DFT results

La$_2$Mn$_3$RhP$_4$ (#115) by DFT (r2SCAN) → volume per atom 18 Å³/atom
RhCu$_2$Au (#123) by DFT (r2SCAN) → imaginary dielectric function ε$_2$ (interband only) at 3 eV 11, imaginary dielectric function ε$_2$ (interband only) at 5 eV 5.5
trigonal GdMg2MnH8 (P-3m1, no. 164) by DFT (r2SCAN) → number of electrons in occupied 5d states per Gd atom 1.9, mean energy of the filled gadolinium 5d states measured from the valence band edge -3.88 eV, number of electrons in occupied 4f states per Gd atom 7.1, mean energy of the filled gadolinium 4f states measured from the valence band edge -5.46 eV, number of electrons in occupied 3d states per Mn atom 6.5, mean energy of the filled manganese 3d states measured from the valence band edge -1.08 eV
ScPdPtCu (F-43m) by DFT (r2SCAN) → Pd–Cu nearest-neighbor distance 2.71 Å, Sc–Pd nearest-neighbor distance 2.71 Å, Sc–Pt nearest-neighbor distance 2.71 Å
TiMo (Pmmn) by DFT (r2SCAN) → plasma frequency 4.74 eV, Fermi velocity v$_F$ (rms) 3.82 ×10⁵ m/s, ρλ 9.09 ×10⁻¹⁶ Ω m², ħω_p,min 2.80 eV, max. plasma freq. 5.74 eV, resistivity × MFP along the best axis 5.98 ×10⁻¹⁶ Ω m²
Mg$_3$CuSi$_2$ (#62) by DFT (r2SCAN) → number of electrons in occupied 3d states per Cu atom 9.7, occupied Cu 3d band centre relative to E$_F$ -3.92 eV, number of electrons in occupied 3p states per Si atom 4.0, occupied Si 3p band centre relative to E$_F$ -2.61 eV
Ag3Au6Al (P21/m) by DFT (r2SCAN) → electronic density of states at the Fermi level N(E$_F$) 0.28 per eV per atom
Cs$_2$CrIF$_6$ (#139) by r²SCAN+U → effective mass of conduction electrons within the a–b plane 11 m₀, m$_e$* along c 0.28 m₀
ScTiGe$_4$ (#38) by DFT (r2SCAN) → mean imaginary part of the interband dielectric function from 800 to 2500 nm 39
La$_3$NiGa$_{10}$ (#47) by DFT (r2SCAN) → number of electrons in occupied 5d states per La atom 2.1, occupied La 5d band centre relative to E$_F$ -2.22 eV, number of electrons in occupied 4f states per La atom 0.1, occupied La 4f band centre relative to E$_F$ -1.60 eV, number of electrons in occupied 3d states per Ni atom 8.9, occupied Ni 3d band centre relative to E$_F$ -2.17 eV
KAgNpS$_3$ (#63) by DFT (r2SCAN) → total magnetic moment per atom 0.5 Bohr magnetons per atom
ZrTi$_3$Nb$_3$ (#11) by DFT (r2SCAN) → volume per atom 18 Å³/atom